Q: What does r²SCAN+rVV10 give for monoclinic CaBiO2Br in C2/m?
A: The density is 6.20 g/cm³ and the cohesive energy is 4.55 eV/atom.